DFT results

Compound; Symmetry; Functional; Magnetization M [μB per atom]
tetragonal KNaAu2H6; P4/nmm; r2SCAN meta-GGA; 0.00
rhombohedral CsTaCl6 (cesium hexachlorotantalate); R-3; r²SCAN+rVV10; 0.00